First-principles data

C14 Laves phase ScTc2 (P63/mmc) by DFT-r2SCAN → plasma frequency ωp 4.35 eV, √⟨v_F²⟩ 3.36 ×10⁵ m/s, ρλ 9.91 ×10⁻¹⁶ Ω m², minimum unscreened plasma frequency 4.34 eV, max. plasma freq. 4.38 eV, ρ0λ along the best axis 9.24 ×10⁻¹⁶ Ω m²